Calculations on Al3GaO4 [C2] (+1% biaxial strain in the (001) plane) with LDA (remark: doubtful) yield an electron effective mass of 0.93 m0.
Calculations on Cs2NaSbBr6 [Fm-3m] with WC yield an electron effective mass of 0.40 m0.
Calculations on monoclinic CCl$_{3}$F$_{3}$Ge [C2/m, #12] (on the lattice of CCl3F3Si) with rVV10 (remark: doubtful) yield an electron effective mass of 2.18 m0.
Calculations on BaBe2ZnB2O6F2 [P-3, trigonal] with PBEsol yield an electron effective mass of 0.59 m0.